Simulation summary

Zn8Se5Te3 (P3m1) by PET-OMAD-S (machine-learned potential) => lowest optical phonon at the zone centre (negative if imaginary) 22.12 cm⁻¹, mean lattice thermal conductivity at 300 K 8.351 W/(m K), lattice thermal conductivity across the c axis at 300 K 9.246 W/(m K), lattice thermal conductivity along the c axis at 300 K 6.563 W/(m K), mean lattice thermal conductivity at 300 K with a single isotope of each element 8.654 W/(m K)
zinc-blende magnesium selenide (F-43m), +3% biaxial strain in the (001) plane, other dimensions held by DFT (LDA) (remark: without LO-TO splitting) => top optical phonon 256 cm-1